First-principles data

With r2SCAN, we obtain for Ta3VS6 (tantalum vanadium sulfide) (P6322) an average net Bader charge per Ta atom of 1.65 e, an average net Bader charge per V atom of 1.43 e and an average net Bader charge per S atom of -1.06 e.
With r2SCAN, we obtain for the Zr-Cd-Pb compound Zr5CdPb3 (P63/mcm) an average net Bader charge per Zr atom of 1.08 e, an average net Bader charge per Cd atom of -0.91 e and an average net Bader charge per Pb atom of -1.49 e.
Calculations on ZnSiP (C2/m) with r2SCAN yield an average net Bader charge per Zn atom of 0.65 e, an average net Bader charge per Si atom of 0.50 e and an average net Bader charge per P atom of -1.16 e.
With r2SCAN, we obtain for the Ba-Rh-Bi compound BaRh6Bi4 (P-6m2) an average net Bader charge per Ba atom of 1.20 e, an average net Bader charge per Rh atom of -0.40 e and an average net Bader charge per Bi atom of 0.30 e.
With r²SCAN+rVV10, we obtain for Ag3Ru(NH3)6(CN)6·2H2O (P-1) an average net Bader charge per Ag atom of 0.48 e, an average net Bader charge per Ru atom of 1.41 e, an average net Bader charge per C atom of 0.81 e, an average net Bader charge per O atom of -1.22 e, an average net Bader charge per N atom of -1.31 e and an average net Bader charge per H atom of 0.47 e.
Calculations on zinc-blende LaN with r2SCAN yield an average net Bader charge per La atom of 1.77 e and an average net Bader charge per N atom of -1.77 e.
With r²SCAN+U, we obtain for NiCoCrO4 (nickel cobalt chromium oxide) (P4122) an average net Bader charge per Ni atom of 1.34 e, an average net Bader charge per Co atom of 1.61 e, an average net Bader charge per Cr atom of 1.89 e and an average net Bader charge per O atom of -1.21 e.
With r2SCAN, we obtain for MgNi5B2 (magnesium nickel boride) (Immm) an average net Bader charge per Mg atom of 1.63 e, an average net Bader charge per Ni atom of -0.21 e and an average net Bader charge per B atom of -0.28 e.
Calculations on Mo3Al2Si4 (molybdenum aluminum silicide) (C2) with r2SCAN yield an average net Bader charge per Mo atom of -0.41 e, an average net Bader charge per Al atom of 1.76 e and an average net Bader charge per Si atom of -0.57 e.
With r2SCAN, we obtain for the Y-Pd-Zn compound YPd3Zn2 (P6/mmm) an average net Bader charge per Y atom of 1.82 e, an average net Bader charge per Pd atom of -0.72 e and an average net Bader charge per Zn atom of 0.17 e.
With r²SCAN+U, we obtain for NaCoF3 (sodium cobalt fluoride) (Pnma) an average net Bader charge per Na atom of 0.91 e, an average net Bader charge per Co atom of 1.54 e and an average net Bader charge per F atom of -0.82 e.
Calculations on Y2Sb (yttrium antimonide) (I4/mmm) with r²SCAN+rVV10 yield an average net Bader charge per Y atom of 1.11 e and an average net Bader charge per Sb atom of -2.21 e.
Calculations on SnAs2O7 (P21/c) with r2SCAN yield an average net Bader charge per Sn atom of 2.72 e, an average net Bader charge per As atom of 2.89 e and an average net Bader charge per O atom of -1.22 e.
Calculations on CaRh3B2 (calcium rhodium boride) (P6/mmm) with r2SCAN yield an average net Bader charge per Ca atom of 1.37 e, an average net Bader charge per Rh atom of -0.42 e and an average net Bader charge per B atom of -0.05 e.
With r2SCAN, we obtain for Rb2PbPuO6 (rubidium lead plutonium oxide) (R-3m) an average net Bader charge per Rb atom of 0.86 e, an average net Bader charge per Pb atom of 1.83 e, an average net Bader charge per Pu atom of 2.72 e and an average net Bader charge per O atom of -1.04 e.
Calculations on Cu2MgMn3O8 (P4332) with r²SCAN+U yield an average net Bader charge per Cu atom of 0.88 e, an average net Bader charge per Mg atom of 1.76 e, an average net Bader charge per Mn atom of 1.95 e and an average net Bader charge per O atom of -1.17 e.
Calculations on TiTaSe4 (titanium tantalum selenide) (P2/m) with r²SCAN+rVV10 yield an average net Bader charge per Ti atom of 1.66 e, an average net Bader charge per Ta atom of 1.81 e and an average net Bader charge per Se atom of -0.87 e.
Calculations on C15H12ClN3O (P-1) with r²SCAN+rVV10 yield an average net Bader charge per C atom of 0.14 e, an average net Bader charge per H atom of 0.08 e, an average net Bader charge per O atom of -1.19 e, an average net Bader charge per N atom of -0.52 e and an average net Bader charge per Cl atom of -0.26 e.
With r2SCAN, we obtain for alpha-Al11La3 an average net Bader charge per La atom of 1.22 e and an average net Bader charge per Al atom of -0.33 e.
With r²SCAN+rVV10, we obtain for Li(NH3)2NH2 (C2221) an average net Bader charge per Li atom of 0.89 e, an average net Bader charge per N atom of -1.26 e and an average net Bader charge per H atom of 0.36 e.
With r2SCAN, we obtain for Ba2Mg15Zn2 (R-3m) an average net Bader charge per Ba atom of 1.06 e and an average net Bader charge per Zn atom of -1.20 e.
Calculations on Nb3K3Si2O13 (P-62c) with r2SCAN yield an average net Bader charge per K atom of 0.87 e, an average net Bader charge per Nb atom of 2.95 e, an average net Bader charge per Si atom of 3.33 e and an average net Bader charge per O atom of -1.39 e.
With r2SCAN, we obtain for CsRuH2F8 (C2/m) an average net Bader charge per Cs atom of 0.96 e, an average net Bader charge per Ru atom of 2.54 e, an average net Bader charge per H atom of 0.75 e and an average net Bader charge per F atom of -0.63 e.
With r2SCAN, we obtain for the Hf-Au compound Hf2Au3 (P4/nmm) an average net Bader charge per Hf atom of 1.49 e and an average net Bader charge per Au atom of -0.98 e.